Relaxed structures from a DFT study of one He atom in amorphous La2O3

They can include metastable forms, forms that only their symmetry keeps from distorting, and reference structures, such as a clean host or a free molecule. Many lattices were held, and may come from another functional. Learned potentials proposed many of the starting structures, and made any amorphous part.

A cell of the film with one added He (1 He, 42 La and 63 O atoms), relaxed in r2SCAN+rVV10:
106
Lattice="12.0171 0.1609 -0.1088 0.163 12.4948 -0.0899 -0.1072 -0.0915 12.3697" pbc="T T T"
O 11.356 2.463 0.029
O 3.109 10.26 0.166
O 12.015 11.833 0.236
O 5.229 2.84 0.34
O 5.921 12.326 0.283
O 8.986 12.457 0.309
O 2.566 0.735 0.456
O 9.815 9.058 0.637
La 3.412 7.813 0.733
O 6.374 8.76 0.738
O 8.158 2.983 0.97
O 8.086 6.132 1.048
La 11.589 7.227 1.02
O 11.107 4.843 1.615
O 4.426 5.487 1.645
La 10.497 10.835 1.834
La 6.615 4.459 1.933
La 1.844 11.583 1.878
La 4.167 1.617 1.98
La 5.437 10.602 2.003
La 11.952 2.534 2.234
O 1.661 6.814 2.334
La 8.236 8.152 2.259
O 0.57 9.55 2.262
La 8.114 1.064 2.422
O 7.876 10.713 2.378
O 3.878 8.828 2.822
O 2.351 2.741 2.964
O 6.174 2.346 3.097
La 2.736 5.071 3.242
O 10.326 7.351 3.151
O 3.847 12.177 3.172
O 9.983 2.236 3.415
O 0.325 0.365 3.635
La 10.105 4.941 3.723
La 1.8 8.545 3.95
O 7.741 4.777 4.168
O 10.212 10.547 4.186
O 5.721 10.389 4.253
O 0.361 4.135 4.516
O 8.034 0.515 4.65
O 7.611 8.133 4.566
La 5.059 8.248 4.868
La 7.891 10.702 4.939
O 3.353 6.492 4.971
La 10.47 0.322 5.223
La 1.535 2.107 5.264
La 6.946 2.66 5.348
La 10.4 8.401 5.261
La 4.377 11.749 5.569
O 10.232 6.057 5.795
O 0.572 7.762 5.824
O 3.261 9.575 5.796
La 7.768 6.198 6.192
O 5.461 1.211 6.542
La 0.622 5.481 6.494
O 11.69 1.774 6.619
O 2.625 3.739 6.573
O 2.574 0.614 6.731
O 6.165 4.461 6.718
O 9.268 11.735 6.798
O 6.347 10.871 6.932
O 5.729 7.413 7.048
O 0.094 10.631 7.075
La 4.09 5.604 7.225
O 8.319 2.356 7.301
O 8.944 8.474 7.309
La 1.732 8.973 7.641
La 7.297 0.275 8.03
La 3.936 2.118 8.103
O 2.136 6.643 8.116
La 10.385 3.128 8.239
O 8.573 5.365 8.3
La 10.234 10.383 8.347
La 0.907 -0.019 8.373
O 11.603 5.188 8.429
La 6.639 9.131 8.391
La 6.972 3.835 8.949
O 4.497 4.214 9.083
La 9.913 7.03 9.132
O 11.85 8.532 9.16
O 5.932 1.602 9.519
O 11.782 1.829 9.548
O 2.317 10.483 9.47
O 2.729 0.954 9.762
O 11.607 11.537 9.767
O 8.622 11.639 9.791
La 1.04 6.065 10.187
O 8.06 8.354 10.169
O 5.845 10.398 10.181
O 8.915 2.622 10.291
He 8.574 5.817 10.681
La 3.989 11.605 10.912
La 10.262 0.56 11.123
O 6.644 4.617 11.172
O 10.859 6.106 11.213
La 0.804 9.843 11.166
La 1.344 2.082 11.335
O 1.931 4.253 11.315
O 4.426 6.804 11.26
La 4.252 4.498 11.424
La 6.688 6.989 11.564
La 6.827 1.653 11.655
La 7.683 10.485 11.677
O 1.244 7.643 11.943
La 9.646 4.178 12.141

A cell of the film with one added He (1 He, 42 La and 63 O atoms), relaxed in r2SCAN+rVV10:
106
Lattice="11.7568 0.4439 0.1356 0.4534 12.6682 -0.6394 0.1396 -0.6344 12.3308" pbc="T T T"
O 11.153 9.869 0
O 0.851 6.251 0.112
O 3.987 6.497 0.133
O 5.475 10.48 0.134
La 4.236 1.975 0.222
La 11.188 2.097 0.567
O 6.982 7.035 0.614
O 9.001 3.033 0.757
O 2.252 9.456 0.835
O 6.397 1.007 0.959
La 8.734 5.428 1.193
O 8.144 11.168 1.235
O 9.832 7.444 1.33
La 2.178 4.779 1.532
La 10.399 11.665 1.523
O 3.647 12.453 1.468
La 8.091 8.891 1.858
La 5.976 12.026 1.932
La 11.926 8.399 2.047
O 0.528 3.157 2.143
O 3.423 2.743 2.227
La 5.317 6.462 2.194
La 7.783 2.279 2.638
O 11.422 0.791 2.719
O 6.504 4.3 2.678
O 10.206 9.698 2.94
La 3.014 10.216 2.886
O 0.889 6.117 3.083
La 1.767 1.389 3.229
O 9.282 4.617 3.396
O 3.65 5.379 3.447
O 4.287 8.296 3.429
O 7.155 7.373 3.6
O 8.799 0.439 3.85
O 1.387 9.011 4.003
O 7.642 10.141 3.954
O 6.081 1.307 4.055
La 4.771 3.423 4.112
O 4.993 11.218 4.128
La 11.374 4.918 4.304
O 1.914 11.982 4.322
La 2.454 7.025 4.781
La 7.626 12.298 4.846
He 8.352 2.849 5.042
La 5.884 8.883 5.01
La 10.727 0.694 5.063
La 9.562 9.236 5.076
O 3.025 2.189 5.169
La 8.039 5.672 5.151
O 10.127 6.97 5.497
O 11.521 2.812 5.552
O 10.685 11.188 5.737
O 1.237 5.285 5.9
O 6.016 4.377 5.971
La 1.134 10.414 6.131
La 3.404 0.096 6.18
O 4.211 7.624 6.377
O 7.093 7.4 6.555
O 8.88 1.006 6.727
O 7.948 10.54 6.814
La 1.963 3.38 6.992
O 1.355 8.313 6.987
O 8.818 4.203 7.103
O 5.595 0.524 7.203
O 3.451 11.121 7.319
La 6.975 2.597 7.355
O 1.482 1.211 7.628
La 5.427 6.016 7.646
La 11.64 6.866 7.688
La 10.577 2.6 7.913
La 9.558 11.957 7.867
La 3.417 8.791 8.272
O 11.639 4.518 8.406
La 5.707 11.71 8.448
O 11.963 11.943 8.354
La 7.96 8.597 8.481
O 6.157 4.03 8.873
O 9.616 7.004 8.873
O 2.742 4.119 9.027
O 8.667 2.353 9.249
O 5.77 9.522 9.192
La 8.504 4.981 9.337
O 6.858 6.646 9.41
O 9.667 10.159 9.386
O 7.676 12.398 9.464
La 1.585 0.23 9.686
O 4.061 6.947 9.658
O 0.54 6.636 9.829
O 2.254 9.367 10.187
La 11.745 10.656 10.444
La 0.731 4.054 10.495
O 11.779 2.256 10.617
La 4.455 4.338 10.574
O 3.781 -0.261 10.815
La 10.274 7.367 11.231
O 8.132 8.543 11.224
O 1.401 11.977 11.231
La 7.834 1.675 11.28
O 9.841 4.989 11.283
La 2.299 7.211 11.349
La 5.926 7.697 11.259
La 8.036 10.841 11.296
O 5.865 2.749 11.575
O 2.812 3.025 11.75
O 10.162 12.137 11.743
La 3.393 10.678 11.768

A cell of the film with one added He (1 He, 42 La and 63 O atoms), relaxed in r2SCAN+rVV10:
106
Lattice="11.7568 0.4439 0.1356 0.4534 12.6682 -0.6394 0.1396 -0.6344 12.3308" pbc="T T T"
O 11.144 9.89 0.022
O 0.859 6.262 0.113
O 4.028 6.45 0.087
O 5.489 10.498 0.123
La 4.146 1.916 0.221
La 11.164 2.105 0.554
O 8.967 3.068 0.749
O 7.003 7.089 0.656
O 2.277 9.42 0.837
O 6.37 1.043 0.964
La 8.761 5.456 1.21
O 8.14 11.192 1.261
O 9.851 7.449 1.353
La 2.158 4.777 1.533
La 10.396 11.69 1.549
O 3.641 12.466 1.464
La 8.101 8.911 1.882
La 5.989 12.093 1.923
La 11.951 8.421 2.046
O 0.495 3.172 2.135
O 3.393 2.753 2.24
La 5.314 6.484 2.19
O 6.475 4.335 2.606
O 11.406 0.822 2.724
La 7.847 2.371 2.725
La 3.038 10.228 2.887
O 10.228 9.712 2.953
O 0.876 6.122 3.088
La 1.748 1.403 3.24
O 9.225 4.481 3.433
O 3.642 5.397 3.437
O 4.298 8.313 3.438
O 7.163 7.377 3.612
O 8.815 0.459 3.879
O 1.406 9.024 4
O 7.674 10.137 3.985
O 6.116 1.351 4.089
La 4.765 3.44 4.091
O 5.022 11.24 4.117
La 11.354 4.933 4.32
O 1.932 11.992 4.31
La 2.458 7.033 4.782
La 7.648 12.304 4.85
La 5.901 8.886 5.021
La 10.738 0.736 5.088
La 9.592 9.235 5.084
O 3.044 2.192 5.175
La 8.032 5.669 5.17
O 11.591 2.841 5.547
O 10.137 6.946 5.477
O 10.699 11.208 5.734
O 6.02 4.394 5.941
O 1.232 5.286 5.897
La 1.15 10.433 6.123
La 3.431 0.098 6.175
O 4.216 7.637 6.373
O 7.104 7.403 6.571
O 8.896 1.029 6.743
O 7.987 10.524 6.819
La 1.906 3.346 6.959
O 1.359 8.323 6.973
O 8.799 4.178 7.052
O 5.611 0.508 7.21
La 6.977 2.612 7.33
O 3.462 11.125 7.303
O 1.438 1.175 7.613
La 5.437 6.032 7.654
La 11.662 6.877 7.694
La 9.571 11.934 7.872
La 10.572 2.552 7.982
La 3.425 8.806 8.265
O 11.564 4.517 8.414
O 11.973 11.928 8.364
La 7.966 8.613 8.49
La 5.708 11.724 8.466
O 6.151 4.061 8.843
O 9.636 7.03 8.858
O 2.676 4.084 9.015
O 5.764 9.519 9.172
O 8.643 2.393 9.282
La 8.551 4.996 9.287
O 6.891 6.648 9.426
O 9.69 10.15 9.405
O 7.706 12.357 9.465
O 4.071 6.933 9.627
La 1.578 0.225 9.685
O 0.546 6.631 9.832
O 2.255 9.351 10.193
La 0.685 4.049 10.5
La 4.399 4.261 10.521
La 11.753 10.663 10.466
O 11.722 2.244 10.558
O 3.745 -0.317 10.808
La 10.28 7.391 11.234
O 8.136 8.55 11.226
O 1.403 11.993 11.242
La 7.774 1.64 11.301
O 5.689 2.508 11.334
O 9.858 5.029 11.282
La 2.324 7.183 11.331
La 5.937 7.685 11.258
La 8.042 10.834 11.314
He 7.199 4.413 11.514
O 2.73 2.991 11.75
La 3.394 10.649 11.778
O 10.166 12.154 11.758

A cell of the film with one added He (1 He, 42 La and 63 O atoms), relaxed in r2SCAN+rVV10:
106
Lattice="11.7568 0.4439 0.1356 0.4534 12.6682 -0.6394 0.1396 -0.6344 12.3308" pbc="T T T"
O 11.117 9.84 -0.017
O 0.857 6.247 0.089
O 4.04 6.605 0.082
O 5.476 10.542 0.076
La 4.369 2.07 0.202
He 1.925 1.649 0.506
La 11.155 2.048 0.561
O 6.981 7.072 0.608
O 9.016 3.026 0.785
O 2.239 9.475 0.824
O 6.42 1.043 0.963
La 8.68 5.418 1.175
O 8.127 11.156 1.217
O 9.83 7.397 1.348
La 2.162 4.781 1.531
La 10.388 11.654 1.482
O 3.637 12.435 1.497
La 8.099 8.888 1.853
La 5.986 12.079 1.9
La 11.923 8.399 2.028
O 3.445 2.744 2.202
O 0.53 3.17 2.161
La 5.298 6.495 2.168
O 6.474 4.337 2.616
O 11.452 0.762 2.694
La 7.859 2.359 2.738
O 10.211 9.702 2.918
La 3.012 10.236 2.875
O 0.867 6.118 3.074
La 1.772 1.409 3.239
O 9.22 4.462 3.433
O 3.63 5.396 3.422
O 4.279 8.317 3.417
O 7.144 7.371 3.582
O 8.811 0.413 3.815
O 7.654 10.123 3.94
O 1.377 9.018 3.993
O 6.118 1.351 4.09
La 4.775 3.446 4.073
O 5.02 11.239 4.123
La 11.35 4.909 4.293
O 1.926 11.985 4.33
La 2.435 7.031 4.766
La 7.627 12.28 4.819
La 10.733 0.67 5.027
La 5.885 8.885 4.995
La 8.028 5.675 5.136
La 9.572 9.236 5.062
O 3.052 2.195 5.165
O 11.569 2.797 5.493
O 10.12 6.961 5.467
O 10.687 11.198 5.708
O 6.028 4.397 5.919
O 1.221 5.277 5.881
La 1.129 10.41 6.116
La 3.42 0.1 6.174
O 4.197 7.632 6.35
O 7.074 7.39 6.549
O 8.881 1.022 6.659
O 7.972 10.522 6.777
La 1.989 3.392 6.981
O 8.839 4.176 7.019
O 1.336 8.312 6.979
O 5.607 0.506 7.201
La 6.984 2.588 7.267
O 3.433 11.161 7.333
O 1.462 1.252 7.643
La 5.408 6.016 7.614
La 11.631 6.858 7.68
La 10.576 2.622 7.816
La 9.543 11.965 7.836
La 3.424 8.805 8.252
O 11.942 11.935 8.324
O 11.658 4.513 8.4
La 7.952 8.592 8.466
La 5.686 11.747 8.47
O 6.166 4.015 8.786
O 9.599 6.977 8.857
O 2.78 4.167 9.005
O 8.706 2.336 9.202
O 5.769 9.544 9.154
La 8.478 4.955 9.303
O 9.637 10.165 9.332
O 6.827 6.619 9.406
O 7.664 12.414 9.459
O 4.049 6.974 9.621
La 1.56 0.196 9.669
O 0.519 6.657 9.819
O 2.275 9.365 10.171
La 11.729 10.591 10.395
La 0.81 4.053 10.472
La 4.525 4.406 10.546
O 11.872 2.271 10.729
O 3.763 -0.193 10.849
La 10.253 7.321 11.224
La 5.914 7.727 11.243
O 8.133 8.543 11.18
O 1.309 11.88 11.159
La 7.916 1.67 11.27
O 9.736 4.965 11.28
La 2.302 7.229 11.332
La 8.018 10.84 11.274
O 5.997 2.843 11.546
O 2.932 3.15 11.741
O 10.129 12.13 11.702
La 3.363 10.714 11.769

A cell of the film with one added He (1 He, 42 La and 63 O atoms), relaxed in r2SCAN+rVV10:
106
Lattice="11.7568 0.4439 0.1356 0.4534 12.6682 -0.6394 0.1396 -0.6344 12.3308" pbc="T T T"
O 11.119 9.856 0.022
O 0.824 6.244 0.12
O 3.97 6.503 0.132
O 5.474 10.503 0.136
La 4.229 1.984 0.231
La 11.17 2.092 0.585
O 6.964 7.046 0.634
O 8.985 3.031 0.8
O 2.241 9.445 0.854
O 6.377 1.024 0.974
La 8.688 5.424 1.212
O 8.125 11.164 1.266
O 9.809 7.415 1.374
La 2.143 4.774 1.546
La 10.381 11.668 1.546
O 3.632 12.454 1.494
La 8.075 8.89 1.893
La 5.976 12.079 1.937
La 11.91 8.396 2.061
O 3.399 2.74 2.234
O 0.502 3.154 2.161
La 5.285 6.473 2.203
O 11.408 0.792 2.742
O 6.472 4.34 2.675
La 7.844 2.357 2.764
La 3.006 10.221 2.903
O 10.194 9.693 2.959
O 0.851 6.105 3.099
La 1.75 1.391 3.254
O 3.614 5.384 3.45
O 9.213 4.452 3.466
O 4.265 8.3 3.452
O 7.13 7.364 3.614
O 8.798 0.429 3.874
O 1.369 9.011 4.017
O 7.646 10.112 3.994
O 6.101 1.344 4.109
La 4.753 3.433 4.106
O 5 11.225 4.132
La 11.336 4.908 4.336
O 1.91 11.98 4.347
La 2.424 7.023 4.795
La 7.625 12.28 4.859
La 5.869 8.874 5.031
La 10.721 0.704 5.089
La 9.564 9.225 5.1
O 3.029 2.19 5.19
La 8.002 5.659 5.17
O 10.104 6.941 5.489
O 11.562 2.813 5.578
O 10.671 11.195 5.75
O 1.202 5.279 5.91
O 5.995 4.386 5.962
La 1.12 10.414 6.144
La 3.41 0.094 6.195
O 4.181 7.622 6.389
O 7.065 7.386 6.58
O 8.876 1.022 6.729
O 7.954 10.518 6.838
La 1.937 3.378 7
O 1.324 8.309 6.998
O 8.79 4.169 7.075
O 5.611 0.481 7.208
La 6.968 2.592 7.322
O 3.439 11.121 7.334
O 1.508 1.215 7.666
La 5.395 6.013 7.66
La 11.619 6.86 7.712
La 10.554 2.584 7.948
La 9.536 11.949 7.884
La 3.396 8.795 8.286
O 11.597 4.511 8.424
O 11.943 11.941 8.369
La 7.942 8.589 8.502
La 5.693 11.702 8.473
O 6.125 4.023 8.848
O 9.589 6.985 8.886
O 2.692 4.188 9.04
He 4.224 1.895 9.158
O 5.75 9.512 9.191
O 8.642 2.353 9.269
La 8.468 4.964 9.339
O 6.827 6.629 9.436
O 9.652 10.155 9.398
O 7.659 12.389 9.491
La 1.566 0.208 9.708
O 4.039 6.962 9.674
O 0.501 6.65 9.848
O 2.235 9.37 10.203
La 0.725 4.048 10.502
La 11.722 10.644 10.466
O 11.759 2.253 10.626
La 4.437 4.351 10.579
O 3.763 -0.278 10.847
O 8.112 8.542 11.222
La 7.818 1.665 11.327
O 9.758 4.98 11.311
La 10.241 7.348 11.253
La 5.905 7.704 11.275
La 8.017 10.837 11.321
O 1.378 11.97 11.255
La 2.274 7.21 11.357
O 5.852 2.761 11.573
O 2.797 3.032 11.746
La 3.378 10.678 11.793
O 10.15 12.128 11.76

A cell of the film with one added He (1 He, 42 La and 63 O atoms), relaxed in r2SCAN+rVV10:
106
Lattice="12.4216 0.4207 0.1847 0.4246 12.3127 0.2423 0.1844 0.2393 12.1427" pbc="T T T"
La 10.776 6.168 0.322
O 8.468 6.258 0.336
O 0.648 5.268 0.383
La 5.216 2.475 0.699
He 8.236 2.741 0.667
O 3.273 7.608 0.823
La 11.624 10.378 1.035
La 2.483 11.747 0.956
La 1.564 3.124 1.084
O 5.96 6.881 1.391
O 3.203 1.399 1.524
O 10.294 12.463 1.745
O 3.278 4.696 1.851
O 6.349 0.968 2.045
O 11.631 2.872 2.125
La 1.624 6.642 2.172
La 4.801 8.68 2.324
O 0.614 11.323 2.313
O 6.498 4.157 2.407
O 7.452 9.213 2.363
O 10.255 6.116 2.583
La 7.822 6.087 2.729
O 12.519 8.839 2.683
La 8.378 11.491 2.748
O 3.455 10.701 2.914
La 11.087 0.843 3.428
La 4.605 4.959 3.656
La 4.807 12.503 3.66
O 3.004 7.699 3.797
La 7.183 2.444 3.925
O 4.818 2.621 4.081
La 11.037 4.443 4.101
O 0.421 5.574 4.067
La 1.459 9.867 4.117
O 5.856 7.158 4.214
La 10.95 7.914 4.189
O 9.767 10.013 4.164
O 8.85 0.675 4.417
O 6.744 11.341 4.428
O 8.636 4.166 4.7
O 8.816 7.146 4.858
La 7.405 8.996 4.879
O 11.151 2.42 5.19
O 12.587 11.999 5.51
O 1.804 2.811 5.641
La 4.159 7.695 5.844
O 12.115 9.066 5.848
O 3.861 4.988 5.928
O 4.472 12.477 5.909
La 1.345 4.953 6.2
O 2.581 9.466 6.215
O 6.732 2.094 6.322
La 4.078 2.398 6.281
La 10.484 10.848 6.289
La 0.428 1.174 6.445
La 9.282 2.314 6.626
O 10.914 5.139 6.599
O 5.582 9.432 6.553
La 8.464 5.749 6.679
La 7.066 11.998 6.687
O 8.434 9.8 6.94
O 6.219 6.575 7.378
O 2.383 6.645 7.572
La 0.979 8.536 7.598
La 3.891 10.971 7.689
O 9.22 12.527 7.669
O 1.955 0.553 8.099
O 11.148 2.115 8.193
O 8.464 3.922 8.375
La 4.473 5.542 8.355
O 4.399 3.274 8.468
O 1.052 4.011 8.533
La 6.879 8.606 8.547
O 5.784 12.606 8.547
O 11.471 10.375 8.643
O 8.941 6.925 8.767
La 11.137 4.415 8.855
O 2.162 9.818 9.029
La 6.519 2.387 9.131
O 5.13 9.857 9.396
La 10.349 8.547 9.666
La 2.879 1.969 9.903
La 1.018 11.594 9.936
La 9.656 11.905 9.852
O 11.854 6.834 9.952
La 1.585 5.579 10.201
O 3.566 6.815 10.209
O 8.206 9.976 10.22
O 7.613 0.842 10.439
La 8.093 5.39 10.475
O 6.54 7.208 10.598
La 5.965 11.668 10.764
O 3.426 11.855 10.845
O 4.954 1.611 10.932
O 6.212 4.193 10.936
La 3.491 9.163 10.957
O 10.414 4.291 11.177
O 2.925 3.921 11.28
O 11.444 12.345 11.288
O 0.94 1.545 11.605
O 1.361 10.244 11.852
La 4.831 6.019 12.045
O 10.473 8.834 11.986
La 11.037 2.141 12.17
La 7.649 8.648 12.232
O 5.416 9.995 12.37

A cell of the film with one added He (1 He, 42 La and 63 O atoms), relaxed in r2SCAN+rVV10:
106
Lattice="12.4216 0.4207 0.1847 0.4246 12.3127 0.2423 0.1844 0.2393 12.1427" pbc="T T T"
La 10.772 6.166 0.323
O 8.466 6.27 0.335
O 0.645 5.262 0.386
La 5.243 2.47 0.683
O 3.27 7.608 0.823
La 11.626 10.376 1.036
La 2.483 11.748 0.953
La 1.571 3.121 1.073
O 5.954 6.877 1.394
O 3.229 1.397 1.49
O 10.293 12.469 1.749
O 3.274 4.698 1.854
O 6.37 0.966 2.036
O 11.633 2.871 2.129
La 1.623 6.638 2.175
La 4.797 8.681 2.323
O 0.611 11.316 2.314
O 6.512 4.148 2.386
O 7.451 9.209 2.362
O 10.254 6.116 2.584
La 7.824 6.088 2.723
O 12.519 8.836 2.683
La 8.384 11.485 2.743
O 3.454 10.709 2.914
La 11.087 0.839 3.435
La 4.614 4.96 3.649
La 4.819 12.504 3.648
He 1.509 1.084 3.66
O 3.002 7.706 3.795
La 7.193 2.443 3.915
O 4.822 2.623 4.07
La 11.039 4.442 4.098
O 0.418 5.574 4.069
La 1.457 9.864 4.117
O 5.854 7.159 4.213
La 10.95 7.913 4.189
O 9.769 10.013 4.163
O 8.855 0.675 4.421
O 6.745 11.342 4.42
O 8.639 4.165 4.699
O 8.816 7.147 4.857
La 7.403 8.994 4.877
O 11.16 2.421 5.192
O 12.578 11.992 5.519
O 1.808 2.823 5.688
La 4.158 7.693 5.842
O 12.116 9.06 5.849
O 3.863 4.996 5.918
O 4.463 12.482 5.896
La 1.339 4.959 6.209
O 2.58 9.466 6.214
O 6.736 2.096 6.316
La 4.084 2.403 6.275
La 10.483 10.844 6.293
La 0.425 1.174 6.457
O 5.581 9.433 6.549
La 9.284 2.317 6.624
O 10.913 5.136 6.607
La 8.464 5.75 6.68
La 7.069 12 6.68
O 8.429 9.802 6.937
O 6.217 6.578 7.378
O 2.383 6.647 7.579
La 0.98 8.541 7.599
La 3.891 10.974 7.683
O 9.219 12.53 7.669
O 1.955 0.552 8.103
O 11.148 2.113 8.199
O 8.464 3.923 8.372
La 4.474 5.544 8.358
O 4.399 3.276 8.462
O 1.042 4.017 8.549
La 6.877 8.608 8.545
O 5.785 12.603 8.537
O 11.469 10.374 8.645
O 8.936 6.929 8.765
La 11.13 4.414 8.864
O 2.163 9.824 9.028
La 6.522 2.387 9.122
O 5.128 9.86 9.393
La 10.345 8.547 9.669
La 2.879 1.974 9.9
La 1.017 11.598 9.941
La 9.657 11.909 9.854
O 11.839 6.823 9.966
La 1.582 5.587 10.203
O 3.567 6.82 10.209
O 8.206 9.978 10.219
O 7.613 0.845 10.44
La 8.09 5.394 10.476
O 6.535 7.213 10.599
La 5.964 11.671 10.759
O 3.426 11.86 10.848
O 4.958 1.616 10.91
O 6.21 4.197 10.925
La 3.492 9.165 10.955
O 10.383 4.285 11.188
O 2.926 3.931 11.274
O 11.443 12.344 11.293
O 0.935 1.549 11.606
O 1.363 10.243 11.851
La 4.827 6.019 12.044
O 10.476 8.836 11.988
La 11.022 2.142 12.179
La 7.643 8.651 12.23
O 5.412 10 12.37

A cell of the film with one added He (1 He, 42 La and 63 O atoms), relaxed in r2SCAN+rVV10:
106
Lattice="12.4216 0.4207 0.1847 0.4246 12.3127 0.2423 0.1844 0.2393 12.1427" pbc="T T T"
La 10.776 6.16 0.323
O 8.469 6.281 0.329
O 0.652 5.273 0.381
La 5.232 2.479 0.699
O 3.273 7.619 0.821
La 11.627 10.378 1.04
La 2.481 11.758 0.959
La 1.566 3.129 1.081
O 5.961 6.884 1.384
O 3.209 1.405 1.523
O 10.3 12.488 1.77
O 3.282 4.702 1.85
O 6.37 0.97 2.039
O 11.64 2.879 2.138
La 1.628 6.645 2.171
La 4.807 8.686 2.32
O 0.616 11.325 2.319
O 6.514 4.151 2.391
O 7.454 9.206 2.371
O 10.255 6.113 2.585
La 7.825 6.092 2.72
O 12.522 8.841 2.684
La 8.398 11.496 2.795
O 3.46 10.706 2.909
La 11.102 0.851 3.441
La 4.614 4.958 3.652
La 4.812 12.506 3.654
O 3.006 7.712 3.79
La 7.197 2.447 3.921
O 4.833 2.624 4.077
La 11.04 4.444 4.105
O 0.42 5.581 4.07
La 1.463 9.868 4.117
O 5.852 7.151 4.208
La 10.954 7.91 4.189
O 9.777 10.009 4.165
O 8.859 0.666 4.435
O 6.74 11.343 4.442
O 8.643 4.162 4.703
O 8.819 7.143 4.859
La 7.399 8.985 4.879
O 11.155 2.424 5.202
O 12.594 11.998 5.521
O 1.806 2.809 5.644
La 4.152 7.69 5.837
O 12.119 9.062 5.848
O 3.855 4.994 5.918
O 4.452 12.482 5.897
La 1.335 4.947 6.207
O 2.579 9.463 6.215
O 6.738 2.095 6.323
La 4.08 2.4 6.276
La 10.485 10.843 6.288
La 0.43 1.175 6.454
O 5.573 9.425 6.544
La 9.284 2.309 6.63
O 10.921 5.124 6.615
La 8.467 5.743 6.681
La 7.064 11.998 6.691
O 8.423 9.804 6.924
O 6.22 6.567 7.369
O 2.37 6.639 7.577
La 0.978 8.542 7.599
La 3.885 10.975 7.68
O 9.225 12.516 7.654
O 1.952 0.554 8.108
O 11.143 2.089 8.21
O 8.469 3.921 8.377
La 4.469 5.55 8.351
O 4.388 3.285 8.462
O 1.043 3.997 8.538
La 6.878 8.602 8.539
O 5.757 12.624 8.533
O 11.467 10.372 8.643
O 8.934 6.923 8.76
La 11.129 4.397 8.872
O 2.158 9.828 9.031
La 6.514 2.402 9.119
O 5.131 9.868 9.386
La 10.349 8.535 9.668
La 9.668 11.903 9.828
La 2.877 1.976 9.901
La 1.014 11.604 9.945
O 11.833 6.791 9.965
La 1.582 5.581 10.194
O 3.56 6.826 10.205
O 8.232 9.942 10.174
O 7.603 0.834 10.379
La 8.09 5.395 10.478
O 6.531 7.213 10.595
La 5.955 11.682 10.746
O 4.954 1.62 10.93
O 6.211 4.196 10.938
O 3.426 11.861 10.851
La 3.495 9.172 10.953
O 10.373 4.276 11.196
O 2.922 3.929 11.276
O 11.431 12.34 11.301
O 0.931 1.549 11.607
O 1.361 10.251 11.856
La 4.825 6.025 12.04
O 10.499 8.829 11.984
La 11.019 2.139 12.189
La 7.642 8.655 12.224
O 5.433 9.998 12.359
He 8.775 11.242 12.389

A cell of the film with one added He (1 He, 42 La and 63 O atoms), relaxed in r2SCAN+rVV10:
106
Lattice="12.4216 0.4207 0.1847 0.4246 12.3127 0.2423 0.1844 0.2393 12.1427" pbc="T T T"
La 10.764 6.171 0.348
O 8.459 6.282 0.337
O 0.635 5.262 0.395
La 5.235 2.49 0.732
O 3.258 7.605 0.831
La 2.513 11.744 1.021
La 1.554 3.124 1.097
La 11.628 10.383 1.05
O 5.944 6.879 1.403
O 3.205 1.41 1.55
O 10.3 12.464 1.746
O 3.264 4.7 1.87
O 6.367 0.976 2.059
O 11.626 2.884 2.117
La 1.606 6.651 2.182
La 4.774 8.679 2.341
O 0.627 11.336 2.345
O 6.497 4.149 2.397
O 7.396 9.248 2.375
O 10.234 6.125 2.595
La 7.81 6.082 2.742
O 12.498 8.844 2.694
La 8.38 11.498 2.76
O 3.469 10.707 2.962
La 11.092 0.856 3.441
La 4.598 4.97 3.669
La 4.818 12.517 3.692
O 2.985 7.695 3.813
La 7.196 2.446 3.938
O 4.835 2.636 4.1
La 11.03 4.462 4.108
O 0.409 5.593 4.063
O 5.838 7.156 4.221
La 10.938 7.909 4.204
La 1.434 9.878 4.155
O 9.739 10 4.172
O 8.86 0.677 4.427
O 6.753 11.374 4.457
O 8.619 4.186 4.685
O 8.788 7.163 4.859
La 7.374 9.006 4.881
O 11.159 2.448 5.181
O 12.578 12.03 5.53
O 1.84 2.873 5.602
O 12.14 9.081 5.826
O 3.868 5.014 5.948
La 4.136 7.718 5.861
O 4.467 12.506 5.933
La 1.359 5.002 6.193
O 2.563 9.492 6.243
O 6.741 2.101 6.344
La 4.097 2.426 6.301
La 10.453 10.82 6.29
La 0.463 1.266 6.426
La 9.299 2.321 6.641
O 10.88 5.189 6.573
O 5.551 9.459 6.564
La 8.422 5.747 6.668
La 7.067 12.009 6.714
O 8.376 9.827 6.938
O 6.188 6.61 7.373
O 2.386 6.689 7.577
La 0.944 8.556 7.631
La 3.864 10.995 7.696
O 9.266 12.527 7.701
O 1.971 0.627 8.109
O 11.169 2.261 8.14
He 12.16 12.182 8.082
O 8.446 3.92 8.379
La 4.467 5.567 8.37
O 4.431 3.297 8.489
O 1.048 4.072 8.499
La 6.839 8.62 8.553
O 11.287 10.134 8.581
O 5.781 12.618 8.573
La 11.114 4.495 8.842
O 8.908 6.872 8.75
La 6.546 2.383 9.15
O 2.099 9.89 9.053
O 5.09 9.866 9.403
La 10.264 8.479 9.726
La 2.936 2.003 9.924
La 9.64 11.839 9.88
O 11.842 6.822 9.979
La 1.118 11.716 10.06
La 1.574 5.584 10.211
O 3.545 6.829 10.222
O 8.13 9.982 10.254
O 7.634 0.819 10.446
La 8.079 5.381 10.494
O 6.517 7.21 10.602
La 5.963 11.665 10.781
O 3.439 11.894 10.88
O 4.986 1.618 10.958
O 6.211 4.19 10.971
La 3.468 9.166 10.969
O 10.376 4.299 11.194
O 2.927 3.937 11.294
O 11.451 12.354 11.26
O 0.925 1.534 11.599
O 1.394 10.264 11.91
La 4.811 6.019 12.057
O 10.457 8.866 12.055
La 11.006 2.153 12.173
La 7.614 8.65 12.261
O 5.36 10.004 12.385
